Calculated properties

According to HSE06, a C_O-P_Si pair in α-quartz SiO2 (charge 0, spin 1/2, about C1 symmetry, nucleus: C with 1 P at 1.64 Å and 1 Si at 1.77 Å, part of the defect and with the most spin) has a smallest-magnitude principal value of the ¹³C hyperfine tensor of -6.59 MHz, a ¹³C hyperfine tensor eigenvalue with the second-largest absolute value of -8.62 MHz, a principal ¹³C hyperfine coupling constant of largest magnitude of 190 MHz and a core polarisation term of the ¹³C isotropic HFCC of -73.7 MHz.